Calculated properties

1. a-InGaZnO4 model prepared by cooling at 270 K/ps, O atom (bonded to 2 In and 1 Ga at 1.84 to 2.20 Å), defect-free quenched configuration #1: DFT (r2SCAN) (remark: such values missed their lab check; a learned potential made the glass; the sign means little, as η is near 1) ¹⁷O quadrupole coupling constant (C_Q) 5.85 MHz, asymmetry ηQ of the quadrupole coupling tensor 0.91